Q: What does rSCAN give for NiAs-type BeTe (P6₃/mmc)?
A: The near-Fermi-level density of states (DOS, window half-width ≈ 0.2 eV) is 0.143 states/eV per atom.

Q: What does HSE06 give for tetragonal MoAu₈ (I4/mmm)?
A: The computed energy band gap is 0.00 eV.

Task: estimate the r2SCAN result for hexagonal MgCdCu₃Sn (P6₃mc) (on the lattice of MgCdCu3Ga).
Answer: bulk modulus B 156 GPa

Q: What does PBEsol0 give for tetragonal Ba₄AsTe₂Br (I4/mmm) (on the lattice of Ba4SbTe2Br)?
A: The computed energy band gap is 2.12 eV.

Q: What does HSE06 give for tetragonal Na₂AlH₅ (P4/mmm) (+3.6% biaxial strain in the (110) plane)?
A: The m_e* is 0.44 m0.

Q: What does HSE06+D3 give for monoclinic NbSI₂ (C2)?
A: The average nearest-neighbor distance at the 2-coordinate I site is 2.820 Å.

Task: estimate the HLE17 result for tetragonal Rb₂VF₄ (I4/mmm) (spins up-up-down).
Answer: computed energy band gap 2.63 eV

Task: estimate the OFR2 result for hexagonal HfTe (P6̄m2).
Answer: computed energy band gap 0.00 eV

Q: What does PBEsol+DMFT give for Co2Se (Cmcm)?
A: The largest long-lived d-shell local moment in the paramagnetic state is 0.544 Bohr magnetons, the largest unscreened (instantaneous) d-shell local moment is 1.565 Bohr magnetons and the quasiparticle mass enhancement is 1.869.

Q: What does r2SCAN give for cubic LiPd₂Zn (Fm3̄m)?
A: The E_form is -0.59 eV/atom.

Task: estimate the r2SCAN result for cubic Mn₂GaS₄ (Fd3̄m) (remark: not the ground state).
Answer: elastic stiffness coefficient c44 46.03 GPa, highest spin magnetic moment among all atomic sites 4.213 Bohr magnetons, ν (Hill average) 0.326, longitudinal sound velocity v_l (polycrystalline) 5.806 km/s, isotropic aggregate V_S 2.949 km/s and Θ_D (elastic) 368.6 K

Q: What does optB86b-vdW give for MgTiRh4Zn2 (I-4m2)?
A: The near-Fermi-level density of states (DOS, window half-width ≈ 0.4 eV) is 0.419 states/eV per atom.